Calculated properties

## Sr2Ir2InSi (P4mm), Ba substitutional on Sr (9-fold site), 1-in-8 replacement
HSE06 hybrid DFT results
substitution energy E_sub: 0.18 eV

## Li2O (Pnma), Si substituting for Li (4-fold site), 1 in 32
SCAN+rVV10 results
remark: doubtful: it includes the strain energy of another functional's geometry
substitution energy E_sub: 4.49 eV

## CdAs2 (cadmium diarsenide) (I4122), Sc substitutional on Cd, 1-in-8 replacement
DFT-LDA results
remark: doubtful: it includes the strain energy of another functional's geometry
substitution energy E_sub: -0.92 eV

## LiFeO3 (P1), Ru substitutional on Fe (site 2 of 2), 1-in-6 replacement
OFR2 results
remark: not the ground state; doubtful: it includes the strain energy of another functional's geometry
substitution energy E_sub: 0.53 eV